Calculated properties

According to r2SCAN+rVV10, L10-ordered GaMn(110) has a γ_surf of 1.57 J/m^2.